When tetragonal intermetallic MnFe₃Pd₄ (I4/mmm, #139) is calculated with PET-OMat-S (machine-learned potential), the Voigt–Reuss–Hill shear modulus is 60.46 GPa, the Young's modulus (Voigt–Reuss–Hill average) is 159.8 GPa, the elastic stiffness c11 is 238.5 GPa, the elastic stiffness c12 is 64.01 GPa, the elastic stiffness c13 is 131.7 GPa and the elastic stiffness c33 is 221.3 GPa.